Task: estimate the rev-vdW-DF2 result for the elementary step SiBrCH3(ad) → CH3(ad) + SiBr(ad) on HfSi(210) terminated by Si atoms (axis order b < c < a).
Answer: stretched C-Si bond length in the TS geometry (bond breaking) 2.91 Å, abs(ν_imag) at the TS, rigid slab 135 1/cm, q_Bader(ads) at the TS -0.73 e and ZPE correction to the forward barrier -0.07 eV

Task: estimate the r²SCAN+rVV10 result for an MFM capacitor at V = 0 (film: Pca21 ZrO2 (111), both electrodes: Ru (0001)) (6 cation planes thick, hcp Ru strained to fit the film, abrupt single-domain model, polarization counted from cubic fluorite, polarized from bottom to top, with one O vacancy just under cation plane 2 from the bottom (by its place in the cubic fluorite), on a site that is threefold in the bulk, one per 46 Å², neutral cell) (remark: not checked against measurements; the defect may be spread over several sites).
Answer: net electrons gained by the bottom electrode's host atoms from the defect (QTAIM) 0.87 and number of electrons donated by the defect to the top electrode's own atoms (Bader analysis) 0.01